First-principles data

Within DFT-r2SCAN, Ce2Fe12P7 (P-6) (remark: metallic, and in good metals electrons carry most of the heat) is found to have a B/G ratio of 1.26, a longitudinal sound velocity vL of 6.30 km s⁻¹, a transverse sound velocity of 3.91 km s⁻¹, an average speed of sound of 4.31 km s⁻¹, a Debye temperature θD of 554 K and a κL,min of 1.5 W m-1 K-1.

Within DFT-r2SCAN, AlZn3Cu2 (Fddd, orthorhombic) is found to have an ε″ (interband, 3 eV) of 8.5 and an ε″ (interband, 5 eV) of 6.4.